First-principles data

formula  symmetry  system  method  remark  result  experiment
PdSn  -  film with its surfaces parallel to the (110) planes, about 10 Å thick  DFT (PBEsol)  -  length of lattice vector a 6.288 angstrom; lattice constant b 7.280 angstrom; average nearest-neighbor distance 2.631 angstrom; height difference Δz between the highest and lowest atoms 9.120 angstrom  -
LiCuAl2Se4  I-42m  Ga substituting for Al, 1 in 8  r2SCAN meta-GGA  -  length of lattice vector a 5.519 angstrom; c lattice constant 11.62 angstrom; average distance from the dopant site to its 4 nearest neighbors 2.435 angstrom; relative change in volume per atom 0.124 %  -
La2YRhPd2Sn3  -  film with its surfaces parallel to the (010) planes, about 13 Å thick ({10-10} on the underlying hexagonal axes)  DFT (PBEsol)  -  length of lattice vector a 4.071 angstrom; lattice constant b 7.513 angstrom; average nearest-neighbor distance 2.815 angstrom; height difference Δz between the highest and lowest atoms 11.54 angstrom  -
YZrZn2  Fm-3m  La substituting for Y, 1 in 8  r2SCAN meta-GGA  -  length of lattice vector a 6.901 angstrom; average distance from the dopant site to its 8 nearest neighbors 3.070 angstrom; relative change in volume per atom 0.970 %  -
MnPd6Ni  P4/mmm  Fe substituting for Ni, 1 in 4  r2SCAN meta-GGA  -  length of lattice vector a 3.872 angstrom; c lattice constant 7.747 angstrom; average distance from the dopant site to its 12 nearest neighbors 2.722 angstrom; relative change in volume per atom 0.502 %  -
D022 TaAl3  I4/mmm  Be-for-Al substitution (Be_Al) (site 1 of 2), 6.67% Be  r2SCAN meta-GGA  -  length of lattice vector a 3.804 angstrom; c lattice constant 8.513 angstrom; average distance from the dopant site to its 12 nearest neighbors 2.769 angstrom; relative change in volume per atom -1.560 %  -
L10 FePt  P4/mmm  -  DFT (PBEsol)  -  length of lattice vector a 2.691 angstrom; c lattice constant 3.711 angstrom  a = 2.72, c = 3.72 Å (tetragonal, primitive tetragonal cell, X-ray powder diffraction)
hexagonal CsGdS2  P6_3/mmc  P-for-S substitution (P_S), 1 in 16  DFT (PBEsol)  -  length of lattice vector a 4.075 angstrom; c lattice constant 15.89 angstrom; relative change in volume per atom 0.262 %  -
monoclinic LaCoN3  C2/m  Fe-for-Co substitution (Fe_Co), 25% Fe  r2SCAN meta-GGA  doubtful  length of lattice vector a 10.75 angstrom; lattice constant b 4.034 angstrom; c lattice constant 7.457 angstrom; average distance from the dopant site to its 3 nearest neighbors 1.795 angstrom; relative change in volume per atom 0.312 %  -
orthorhombic SnSi11  C222  -  r2SCAN meta-GGA  -  length of lattice vector a 5.534 angstrom; lattice constant b 16.60 angstrom; c lattice constant 5.535 angstrom  -
tetragonal Mn3N2  P4/mmm  Ti-for-Mn substitution (Ti_Mn) (5-fold site), 1 in 24  r2SCAN meta-GGA  -  length of lattice vector a 2.964 angstrom; c lattice constant 12.07 angstrom; average distance from the dopant site to its 5 nearest neighbors 2.065 angstrom; relative change in volume per atom 0.605 %  -
cubic Cs2VF6  Fm-3m  Cr-for-vanadium substitution (Cr_V), 1 in 4  r2SCAN meta-GGA  -  length of lattice vector a 8.995 angstrom; average distance from the dopant site to its 6 nearest neighbors 1.876 angstrom; relative change in volume per atom 0.538 %  -
tetragonal MgTl2SnTe4  I-42m  -  r2SCAN meta-GGA  -  length of lattice vector a 8.659 angstrom; c lattice constant 7.205 angstrom  -
Li2PbSnS2Se2  C2  -  r2SCAN meta-GGA  -  length of lattice vector a 10.65 angstrom; lattice constant b 6.856 angstrom; c lattice constant 6.801 angstrom  -
orthorhombic Sr2ScPt4Zn3  C222  -  r2SCAN meta-GGA  -  length of lattice vector a 6.011 angstrom; lattice constant b 6.014 angstrom; c lattice constant 11.16 angstrom  -
rutile SnO2  P4_2/mnm  -  HSE06 hybrid DFT  -  length of lattice vector a 4.760 angstrom; c lattice constant 3.193 angstrom; ρ 6.920 g/cm3; average nearest-neighbor distance 2.060 angstrom; min. internuclear distance 2.060 angstrom  a = 4.72, c = 3.17 Å, density 7 g/cm³ (tetragonal)